Within MACE-MPA-0 (machine-learned potential), Ni4CuAg2 in Cmcm is found to have a bulk modulus of 140 GPa.
Within rigid-ion Morse (force field), TiSr4Ba2O8 in I4/mmm is found to have a bulk modulus of 67 GPa.
ordered BeHg0.5Zn0.5Se0.5Te1.5 in Pmm2 was studied in PET-MAD-S 1.6 (machine-learned potential), where its bulk modulus equals 52 GPa.
Within MACE-MPA-0 (machine-learned potential), TiMo2Ga2 in P4/mbm is found to have a bulk modulus of 195 GPa.